Simulation summary

Formula; Symmetry; Theory; Result
La2RhPt3Ga4; P-4m2, no. 115; r2SCAN; "imaginary dielectric function ε_2 (interband only) at 0.5 eV 60; imaginary dielectric function ε_2 (interband only) at 0.75 eV 58; imaginary dielectric function ε_2 (interband only) at 1 eV 45; imaginary dielectric function ε_2 (interband only) at 1.25 eV 29; imaginary dielectric function ε_2 (interband only) at 1.5 eV 20; imaginary dielectric function ε_2 (interband only) at 2 eV 14"
CuGa; C2/m, no. 12; r2SCAN; "imaginary dielectric function ε_2 (interband only) at 0.5 eV 40; imaginary dielectric function ε_2 (interband only) at 0.75 eV 30; imaginary dielectric function ε_2 (interband only) at 1 eV 22; imaginary dielectric function ε_2 (interband only) at 1.25 eV 29; imaginary dielectric function ε_2 (interband only) at 1.5 eV 32; imaginary dielectric function ε_2 (interband only) at 2 eV 26"
MoNiRh; Imm2, no. 44; r2SCAN; "imaginary dielectric function ε_2 (interband only) at 0.5 eV 48; imaginary dielectric function ε_2 (interband only) at 0.75 eV 58; imaginary dielectric function ε_2 (interband only) at 1 eV 50; imaginary dielectric function ε_2 (interband only) at 1.25 eV 43; imaginary dielectric function ε_2 (interband only) at 1.5 eV 45; imaginary dielectric function ε_2 (interband only) at 2 eV 38"
CaCo2B2; I4/mmm, no. 139; r2SCAN; "imaginary dielectric function ε_2 (interband only) at 3 eV 8.4; imaginary dielectric function ε_2 (interband only) at 5 eV 5.9"
TmCo2B2C; I4/mmm; r2SCAN; "imaginary dielectric function ε_2 (interband only) at 3 eV 11; imaginary dielectric function ε_2 (interband only) at 5 eV 5.7"
TaMo2Se6; C2/m, no. 12; r2SCAN+rVV10; "imaginary dielectric function ε_2 (interband only) at 3 eV 11; imaginary dielectric function ε_2 (interband only) at 5 eV 11"
YNiRhIn; F-43m; r2SCAN; "imaginary dielectric function ε_2 (interband only) at 3 eV 7.8; imaginary dielectric function ε_2 (interband only) at 5 eV 9.0"
Cr2AlSi3; P4mm; r2SCAN; "imaginary dielectric function ε_2 (interband only) at 3 eV 17; imaginary dielectric function ε_2 (interband only) at 5 eV 28"
Eu3Rh8B6; Fmmm, no. 69; r2SCAN; "imaginary dielectric function ε_2 (interband only) at 0.5 eV 42; imaginary dielectric function ε_2 (interband only) at 0.75 eV 34; imaginary dielectric function ε_2 (interband only) at 1 eV 28; imaginary dielectric function ε_2 (interband only) at 1.25 eV 27; imaginary dielectric function ε_2 (interband only) at 1.5 eV 25; imaginary dielectric function ε_2 (interband only) at 2 eV 18"
MgFeIr4Ga2; P4/mmm, no. 123; r2SCAN; "imaginary dielectric function ε_2 (interband only) at 3 eV 19; imaginary dielectric function ε_2 (interband only) at 5 eV 7.2"
Cu2HgSnTeSe3; Cm; r2SCAN+rVV10; "imaginary dielectric function ε_2 (interband only) at 0.5 eV 5.4; imaginary dielectric function ε_2 (interband only) at 0.75 eV 5.6; imaginary dielectric function ε_2 (interband only) at 1 eV 6.7; imaginary dielectric function ε_2 (interband only) at 1.25 eV 9.3; imaginary dielectric function ε_2 (interband only) at 1.5 eV 10; imaginary dielectric function ε_2 (interband only) at 2 eV 6.4"
ScMn2Si2; I4/mmm; r2SCAN; "imaginary dielectric function ε_2 (interband only) at 0.5 eV 37; imaginary dielectric function ε_2 (interband only) at 0.75 eV 37; imaginary dielectric function ε_2 (interband only) at 1 eV 27; imaginary dielectric function ε_2 (interband only) at 1.25 eV 25; imaginary dielectric function ε_2 (interband only) at 1.5 eV 26; imaginary dielectric function ε_2 (interband only) at 2 eV 18"
Zr3TaS8; R-3m; r2SCAN+rVV10; "imaginary dielectric function ε_2 (interband only) at 0.5 eV 2.9; imaginary dielectric function ε_2 (interband only) at 0.75 eV 0.62; imaginary dielectric function ε_2 (interband only) at 1 eV 0.08; imaginary dielectric function ε_2 (interband only) at 1.25 eV 0.02; imaginary dielectric function ε_2 (interband only) at 1.5 eV 0.29; imaginary dielectric function ε_2 (interband only) at 2 eV 5.1"
La2Mg3Ag; Pmm2, no. 25; r2SCAN; "imaginary dielectric function ε_2 (interband only) at 3 eV 7.7; imaginary dielectric function ε_2 (interband only) at 5 eV 4.9"
Mg2Cu3; Cmce; r2SCAN; "imaginary dielectric function ε_2 (interband only) at 3 eV 6.7; imaginary dielectric function ε_2 (interband only) at 5 eV 3.5"
VMn3Co4; I4/mmm; r2SCAN; "imaginary dielectric function ε_2 (interband only) at 0.5 eV 47; imaginary dielectric function ε_2 (interband only) at 0.75 eV 47; imaginary dielectric function ε_2 (interband only) at 1 eV 55; imaginary dielectric function ε_2 (interband only) at 1.25 eV 41; imaginary dielectric function ε_2 (interband only) at 1.5 eV 35; imaginary dielectric function ε_2 (interband only) at 2 eV 32"
Mg6PdBi2; P-62m, no. 189; r2SCAN; "imaginary dielectric function ε_2 (interband only) at 3 eV 15; imaginary dielectric function ε_2 (interband only) at 5 eV 4.8"
AgAu2Zn; Imm2, no. 44; r2SCAN; "imaginary dielectric function ε_2 (interband only) at 0.5 eV 45; imaginary dielectric function ε_2 (interband only) at 0.75 eV 56; imaginary dielectric function ε_2 (interband only) at 1 eV 25; imaginary dielectric function ε_2 (interband only) at 1.25 eV 12; imaginary dielectric function ε_2 (interband only) at 1.5 eV 7.0; imaginary dielectric function ε_2 (interband only) at 2 eV 3.8"
SmCoAsO; P4/nmm; r2SCAN; "imaginary dielectric function ε_2 (interband only) at 3 eV 3.9; imaginary dielectric function ε_2 (interband only) at 5 eV 8.2"
AuHf4N2S; P-6m2, no. 187; r2SCAN; "imaginary dielectric function ε_2 (interband only) at 0.5 eV 34; imaginary dielectric function ε_2 (interband only) at 0.75 eV 41; imaginary dielectric function ε_2 (interband only) at 1 eV 47; imaginary dielectric function ε_2 (interband only) at 1.25 eV 46; imaginary dielectric function ε_2 (interband only) at 1.5 eV 35; imaginary dielectric function ε_2 (interband only) at 2 eV 19"
Pd5GaAl2; Pbam, no. 55; r2SCAN; "imaginary dielectric function ε_2 (interband only) at 3 eV 9.4; imaginary dielectric function ε_2 (interband only) at 5 eV 6.0"
Rh2Bi3; P6_3/mmc, no. 194; r2SCAN; "imaginary dielectric function ε_2 (interband only) at 3 eV 14; imaginary dielectric function ε_2 (interband only) at 5 eV 7.9"
SrPt2Al3; C2/m, no. 12; r2SCAN; "imaginary dielectric function ε_2 (interband only) at 0.5 eV 83; imaginary dielectric function ε_2 (interband only) at 0.75 eV 64; imaginary dielectric function ε_2 (interband only) at 1 eV 42; imaginary dielectric function ε_2 (interband only) at 1.25 eV 34; imaginary dielectric function ε_2 (interband only) at 1.5 eV 25; imaginary dielectric function ε_2 (interband only) at 2 eV 12"
La2MgPd3Ge4; P-4m2, no. 115; r2SCAN; "imaginary dielectric function ε_2 (interband only) at 3 eV 11; imaginary dielectric function ε_2 (interband only) at 5 eV 7.1"
SrAu2Al2; P4/nmm, no. 129; r2SCAN; "imaginary dielectric function ε_2 (interband only) at 3 eV 5.9; imaginary dielectric function ε_2 (interband only) at 5 eV 5.4"
CeB2C; R-3m, no. 166; r2SCAN; "imaginary dielectric function ε_2 (interband only) at 0.5 eV 34; imaginary dielectric function ε_2 (interband only) at 0.75 eV 31; imaginary dielectric function ε_2 (interband only) at 1 eV 24; imaginary dielectric function ε_2 (interband only) at 1.25 eV 22; imaginary dielectric function ε_2 (interband only) at 1.5 eV 20; imaginary dielectric function ε_2 (interband only) at 2 eV 15"
LaRh3; R-3m, no. 166; r2SCAN; "imaginary dielectric function ε_2 (interband only) at 3 eV 17; imaginary dielectric function ε_2 (interband only) at 5 eV 8.7"
La2Zn7Al; P-4m2; r2SCAN; "imaginary dielectric function ε_2 (interband only) at 0.5 eV 65; imaginary dielectric function ε_2 (interband only) at 0.75 eV 43; imaginary dielectric function ε_2 (interband only) at 1 eV 27; imaginary dielectric function ε_2 (interband only) at 1.25 eV 22; imaginary dielectric function ε_2 (interband only) at 1.5 eV 17; imaginary dielectric function ε_2 (interband only) at 2 eV 18"
LaCu3O4; Pm-3n, no. 223; r2SCAN+U; "imaginary dielectric function ε_2 (interband only) at 0.5 eV 16; imaginary dielectric function ε_2 (interband only) at 0.75 eV 3.8; imaginary dielectric function ε_2 (interband only) at 1 eV 2.2; imaginary dielectric function ε_2 (interband only) at 1.25 eV 0.55; imaginary dielectric function ε_2 (interband only) at 1.5 eV 0.17; imaginary dielectric function ε_2 (interband only) at 2 eV 0.20"
BaSrRh2Si2; P4mm, no. 99; r2SCAN+rVV10; "imaginary dielectric function ε_2 (interband only) at 0.5 eV 28; imaginary dielectric function ε_2 (interband only) at 0.75 eV 20; imaginary dielectric function ε_2 (interband only) at 1 eV 24; imaginary dielectric function ε_2 (interband only) at 1.25 eV 16; imaginary dielectric function ε_2 (interband only) at 1.5 eV 20; imaginary dielectric function ε_2 (interband only) at 2 eV 10"
Zr4O; R-3; r2SCAN; "imaginary dielectric function ε_2 (interband only) at 0.5 eV 59; imaginary dielectric function ε_2 (interband only) at 0.75 eV 43; imaginary dielectric function ε_2 (interband only) at 1 eV 38; imaginary dielectric function ε_2 (interband only) at 1.25 eV 35; imaginary dielectric function ε_2 (interband only) at 1.5 eV 31; imaginary dielectric function ε_2 (interband only) at 2 eV 24"
Au5InSb; P4/mmm, no. 123; r2SCAN; "imaginary dielectric function ε_2 (interband only) at 0.5 eV 158; imaginary dielectric function ε_2 (interband only) at 0.75 eV 93; imaginary dielectric function ε_2 (interband only) at 1 eV 44; imaginary dielectric function ε_2 (interband only) at 1.25 eV 29; imaginary dielectric function ε_2 (interband only) at 1.5 eV 19; imaginary dielectric function ε_2 (interband only) at 2 eV 12"